1. Hf(NMe2)4 adsorbed on β-Si3N4(0001) with 6.0 NH2 and 6.0 NH per nm², coverage 0.67 per nm², intact: RPA+rSE@PBEsol//r²SCAN+rVV10 (remark: not checked against measurements) electronic adsorption energy ΔE_ads, exothermic negative -0.83 eV
2. CH₃NC* → CH₂NC* + H* on Ru(0001): optB88-vdW//rev-vdW-DF2 (remark: not checked against measurements) ΔE of reaction with adsorbates at infinite separation 0.06 eV
3. free pair of neutral silicon and copper atoms, lowest electronic state found, head-on collision, by centre-of-mass energy: scalar-relativistic ωB97M-V (remark: not checked against measurements) turning-point distance for a collision energy of 1 eV 1.634 angstrom, turning-point distance for a collision energy of 3 eV 1.540 angstrom, turning-point distance for a collision energy of 10 eV 1.354 angstrom, turning-point distance for a collision energy of 30 eV 1.125 angstrom, turning-point distance for a collision energy of 100 eV 0.880 angstrom, turning-point distance for a collision energy of 300 eV 0.680 angstrom
4. w-AlN:Sb with Sb at 8.33% of cation sites, stress-free, one quasi-random Al44Sb4N48 cell: r²SCAN+rVV10 (remark: this method missed its lab check) ε_∞ perpendicular to c 4.99, ε_zz^∞ (z ∥ c) 5.15
5. a Ge vacancy near the interface of pseudomorphic Si0.5Ge0.5 on Si(001), 7.8 Å into the Si0.5Ge0.5 from interface 1, at a site bonded to 2 Ge + 2 Si: TASK (remark: one site in one model; a nearby site is lower; a lower state of another sort isn't counted; the same calculation in HSE06 missed its lab check) Fermi level position above the Si₀.₅Ge₀.₅ VBM where the stable charge state changes between 0 and -1 0.21 eV, Fermi level position above the Si₀.₅Ge₀.₅ VBM where the stable charge state changes between -1 and -2 0.27 eV
6. rock salt AlN with Mg on 16.7% of the cation sites and Ti on 16.7% of the cation sites, stress-free, one quasi-random Al32Mg8Ti8N48 cell: HSE06 on r²SCAN+rVV10 geometries (remark: the same calculation in r2SCAN+rVV10 missed its lab check) energy difference from the wurtzite phase, E − E_wurtzite 103.3 meV per formula unit
7. free pair of neutral sulfur and tellurium atoms, lowest electronic state found, relative to the separate atoms: scalar-relativistic MP2 (remark: not checked against measurements) E_int at R = 1.6 Å 8.487 eV, E_int at R = 1.8 Å 0.335 eV, E_int at R = 2 Å -2.772 eV, E_int at R = 2.2 Å -3.544 eV
8. In₂O₃ in the amorphous state, O atom (bonded to 3 In; to 4 In without the defect; 2.74 Å from the defect) at an O vacancy (charge +2; the missing O was bonded to 3 In; nearest metals In at 2.5 Å, In at 2.7 Å, In at 2.8 Å, In at 2.9 Å and In at 3.6 Å): HSE06 on r²SCAN geometries (remark: such values missed their lab check; a learned potential made the glass) ¹⁷O quadrupole coupling C_Q (eQV_zz/h) 5.42 MHz
9. rutile phase of TiO₂, (100) film strained 25% of the way to the lattice of MoO2, space group C2: PBEsol (remark: not checked against measurements; its symmetry isn't settled) lowest Γ-point optical phonon frequency (24-atom cell, no LO-TO splitting) 11 cm-1, highest zone-centre optical phonon frequency in the 24-atom cell without LO-TO splitting 794 cm-1
10. W(110) (clean surface), N atom (in C8H22MoN4; bonded to 2 C and Mo, and to W of the surface; N-C 1.44 to 1.46 Å, N-Mo 2.29 Å, N-surface W 2.14 Å; one of 2 alike) of reacted Mo(NMe2)4 (split into C8H22MoN4 (on W) and 2 × H (on W)), coverage 0.88 per nm²: PBEsol ΔSCF on r²SCAN+rVV10 geometries (remark: its lab check passed, but had no case like this; other products may be lower) N 1s core-level binding energy relative to E_F (calibrated against one experimental peak) 398.23 eV
11. zinc blende Al₀.₆₇Sc₀.₃₃N doped with 4.17% Y on the cation sites, stress-free, one quasi-random Al30Sc16Y2N48 cell: LDA (remark: not checked against measurements) a 4.530 angstrom
12. Al₂C₃Ti₅ MAX phase, r2SCAN structure: LAK + Boltzmann transport with a constant relaxation time (remark: the same calculation in r2SCAN missed its lab check on Hall coefficients for a constant mean free path; so anisotropic that a polycrystal's value can lie far from the mean) ordinary low-field Hall coefficient R_H for B ∥ a at 295 K (negative for electrons) -5.88 ×10⁻¹⁰ m³/C, normal Hall coefficient at 295 K in a weak magnetic field parallel to c (negative for n-type conduction) 1.64 ×10⁻¹⁰ m³/C, orientation-averaged normal Hall coefficient at 295 K (low field, negative for n-type conduction) -3.38 ×10⁻¹⁰ m³/C
13. bare Si(100) slab with p(2×2) dimer buckling, F atom (in C2F3O2; bonded to C; one of 3 alike) of reacted CF3COOH (split into C2F3O2 (on Si) and H (on Si)), coverage 0.85 per nm²: HSE06 ΔSCF on r²SCAN+rVV10 geometries (remark: not checked against measurements; other products may be lower) ΔBE(F 1s) vs. F bonded to C in CF₃COOH(g) -2.14 eV
14. free pair of neutral bromine and molybdenum atoms, lowest electronic state found, head-on collision, by centre-of-mass energy: scalar-relativistic CCSD(T) (remark: not checked against measurements) turning-point distance for a collision energy of 1 eV 1.875 angstrom, turning-point distance for a collision energy of 3 eV 1.800 angstrom, turning-point distance for a collision energy of 10 eV 1.636 angstrom, turning-point distance for a collision energy of 30 eV 1.415 angstrom, turning-point distance for a collision energy of 100 eV 1.140 angstrom, turning-point distance for a collision energy of 300 eV 0.886 angstrom
15. the gas-phase dissociation SiCl2(OH)2 → SiCl(OH)2 + Cl: PBE0-D3(BJ)//ωB97X-D3(BJ) (remark: not checked against measurements) ΔE_diss(0 K) 4.81 eV
16. alpha-alumina, substitutional N on the O site complexed with substitutional C on the O site, charge 0, spin 1/2, about C1 symmetry, nucleus: Al with 5 O at 1.87 to 2.00 Å and 1 C at 2.04 Å, 2.04 Å from the atom with the most spin: DD-PBE0 on HSE06 geometries ²⁷Al C_Q -6.86 MHz, Voronoi spin population of the atom 0.028 electrons
17. a-SiC:H with 42 at.% H (modeled as Si₄₀C₄₄H₆₀), reaction Si-Si + HCl → Si-Cl + H-Si of one molecule with one Si-Si bond, lowest found in a search over such bonds: PBE0-D3(BJ) on r²SCAN+rVV10 geometries (remark: barely checked against measurements; the glass is a bond-switching model; probably about 0.2 eV too low, to judge by coupled cluster on molecules) transition state energy E_TS (referenced to the free gas and pristine glass) 0.35 eV
18. gaseous NiCp(NO), 10 Pa in 100 Pa of N2: unimolecular rate theory on ωB97M-V//PBE0-D3(BJ) (remark: this method missed its lab check on main-group rates; spin-contaminated) log10(k_max / s⁻¹) for total one-step unimolecular decomposition at 100 °C, with k_max an upper bound -12.1, log10(k_max / s⁻¹) for total one-step unimolecular decomposition at 200 °C, with k_max an upper bound -5.5, log10(k_max / s⁻¹) for total one-step unimolecular decomposition at 300 °C, with k_max an upper bound -1.3, log10(k_max / s⁻¹) for total one-step unimolecular decomposition at 400 °C, with k_max an upper bound 1.3, temperature at which the maximum estimate of the total one-step unimolecular dissociation rate reaches 0.01 s⁻¹ 280 °C
19. h-BN (P63/mmc), Cr on B's site: DD-RSH-CAM (remark: less sure for a partly filled d or f shell; this method missed its lab check) (+/0) defect level above the top of the valence band 1.89 eV, (+/0) defect level below the bottom of the conduction band 4.84 eV, (0/-) defect level above the top of the valence band 5.02 eV, (0/-) defect level below the bottom of the conduction band 1.71 eV
20. a 3-atom Mo cluster on α-cristobalite SiO2(101) with 2.4 OSiMe3 and 2.4 OH per nm², unreacted with the surface: rev-vdW-DF2 (remark: the same calculation in r2SCAN+rVV10 missed its lab check; may include a change of the surface itself; an atom lies within the surface; rests on an intact structure that is metastable against reacting with the surface; the program warned about an electronic state; the flat form isn't level) energy of the heaped or upright form less the flat-lying form -0.58 eV
21. cubic copper (Fm3̄m), Cu-site Fe impurity at the 60° dislocation (b = 1/2⟨110⟩), Burgers vector 1/2⟨110⟩, line along ⟨110⟩, glide plane (111), one defect per 7.6 Å of line: RPBE on PBEsol geometries (remark: the same calculation in r2SCAN missed its lab check; only the best place tried, as it's hardly bound or is repelled) dislocation binding energy E_b (E_b > 0 means attraction) 0.02 eV
22. monoclinic hafnium oxide, O-site vacancy complexed with substitutional Zr on the Hf site, on the O site with 3 Hf neighbours at a mean 2.08 Å, net spin 0 μB at charge +2 and 1 μB at charge +1: HISS (remark: the host also self-traps holes; such values missed their lab check) spectral width of the emission at T = 0 K (h⁺ capture, initial q = +1) 0.54 eV
23. gas-phase reaction IrHCl2 → IrCl + HCl: r²SCAN-D4//PBE0-D3(BJ) (remark: not checked against measurements; spin-orbit coupling is treated only roughly) enthalpy of reaction at 298 K 270.0 kJ/mol
24. the reaction acac* → CH3CCHC(CH3)O* + O* on Al/Co-terminated CoAl(110), acac: acetylacetonate: RPBE//rev-vdW-DF2 transition-state energy relative to the adsorbed reactant 0.53 eV
25. gas-phase ion-pair formation e⁻ + Si(OMe)3(OPh) → Si(OMe)2(OPh)⁺ + OCH3⁻ + e⁻: r²SCAN-D4//ωB97X-D3(BJ) (remark: not checked against measurements) thermodynamic energy threshold E_thr at 0 K 9.89 eV
26. gaseous Ir(PMe3), name: (trimethylphosphine)iridium: B2GP-PLYP-D3(BJ)//ωB97X-D3(BJ) (remark: not checked against measurements; a ground state's spin is unsure; more diffuse functions might bind the anion more; the ion is at best metastable) adiabatic electron affinity (EA_a) 0.37 eV, anion vertical detachment energy 0.42 eV
27. wet-chemical oxidation of SiGe by aqueous H₂O₂ as modeled at the Si-Si bond of the SiH₂(OH)-Si(SiH₃)₂GeH₃ cluster, 3 further explicit waters, etchant at 1 mol/L, multistep oxidation: ωB97M-V/C-PCM//B3LYP-D4 (remark: this method missed its lab check; in ωB97M-V/SMD it lies below a neighboring minimum, so is no barrier from that side) Gibbs free energy difference ΔG at 25 °C of transition state 1 (Si-O formation accompanied by H transfer) with respect to the sum of the isolated reactants 73.4 kJ/mol, free energy of the hydrogen-transfer transition state TS2 with respect to the isolated reactants at 25 °C 80.2 kJ/mol
28. hydroxylated m-ZrO₂(1̄11) with 4.5 × 10¹⁴ bridging OH/cm², H2O adsorbed on a full inhibitor layer of acetylacetone (enol) (bound by Hacac + OH* → C5H7O2* + H2O; 3.0 per nm²), 1.33 nm² cell, gas at 10 Pa: transition-state theory on optB88-vdW//r²SCAN+rVV10 (remark: r2SCAN+rVV10 missed its lab check on layers' densities and losses) log10 of the equilibrium fractional coverage of the molecular (non-dissociated) precursor state at 250 °C, ignoring its reactions -5.5
29. gas-phase dissociative ionization e⁻ + SiHMe2Cl → SiHMeCl + CH3⁺ + 2 e⁻: PBE0-D3(BJ)//ωB97X-D3(BJ) (remark: not checked against measurements) thermodynamic energy threshold E_thr at 0 K 13.78 eV
30. β-gallium oxide, substitutional C on the O site, threefold (two tetrahedral Ga neighbors) O site, neutral, C relaxed off the site, 1e20 defects/cm³, averaged over directions: HSE06 (partly with r²SCAN force constants) + T-matrix and Boltzmann transport (remark: the same calculation in r2SCAN missed its lab check) phonon thermal conductivity at 300 K with the defect's mass mismatch but unchanged force constants 16.2 W m-1 K-1, phonon thermal conductivity at 300 K with defect-induced force-constant changes but no mass difference 14.6 W m-1 K-1
31. gaseous PbF, name: lead monofluoride: binary-encounter-Bethe (BEB) theory on Hartree-Fock orbitals with an ωB97M-V threshold (remark: not checked against measurements; too low, as an outer core shell is left out) total cross section for ionization by electron impact at 8 eV 0.0898 Å², total cross section for ionization by electron impact at 10 eV 0.545 Å², total cross section for ionization by electron impact at 12 eV 0.926 Å², total cross section for ionization by electron impact at 15 eV 1.48 Å², total cross section for ionization by electron impact at 20 eV 2.51 Å², total cross section for ionization by electron impact at 30 eV 3.84 Å²
32. amorphous oxide with a metal composition of In:Ga:Zn = 2:2:1, In atom (neighbours O at 2.11, 2.13, 2.14, 2.17 and 2.30 Å; nearest metal Ga at 3.04 Å), defect-free, quenched sample 8: LAK ΔSCF on r²SCAN geometries (remark: not checked against measurements; a learned potential made the glass) core-electron binding energy shift ΔCEBE of In 3d from the In mean in the defect-free film 0.51 eV